{"compound": "MnRh2O5H", "space_group": "P-6m2", "method": "r2SCAN+rVV10", "remark": "the magnetic order is undecided", "net moment [μB per atom]": 0.00}
{"compound": "Co7P25", "space_group": "R-3", "method": "r2SCAN meta-GGA", "net moment [μB per atom]": 0.00}
{"compound": "rhombohedral CN3P", "space_group": "R32", "method": "r2SCAN+rVV10", "net moment [μB per atom]": 0.00}
{"compound": "SrSc2IrO6", "space_group": "Pmc21", "method": "r2SCAN meta-GGA", "net moment [μB per atom]": 0.00}
{"compound": "tetragonal Cs2MnSe4V", "space_group": "P4_222", "method": "r2SCAN+rVV10", "remark": "the magnetic order is undecided", "net moment [μB per atom]": 0.00}
{"compound": "NbCrAs2", "space_group": "P-3m1", "method": "r2SCAN meta-GGA", "net moment [μB per atom]": 0.86}
{"compound": "monoclinic CaCu2O3", "space_group": "C2/c", "method": "r2SCAN+U", "net moment [μB per atom]": 0.00}
{"compound": "orthorhombic Sc2Sn", "space_group": "Pnma", "method": "r2SCAN meta-GGA", "net moment [μB per atom]": 0.63}
{"compound": "triclinic CoSi2Sn2", "space_group": "P1", "method": "r2SCAN meta-GGA", "net moment [μB per atom]": 0.00}
{"compound": "hexagonal Co3GaGe2Zr3", "space_group": "P-62m", "method": "r2SCAN meta-GGA", "net moment [μB per atom]": 0.00}
{"compound": "trigonal CoMo3S8", "space_group": "P3m1", "method": "r2SCAN meta-GGA", "remark": "the magnetic order is undecided", "net moment [μB per atom]": 0.00}
{"compound": "trigonal Mn3Na4O7Si", "space_group": "P3", "method": "r2SCAN+U", "net moment [μB per atom]": 0.00}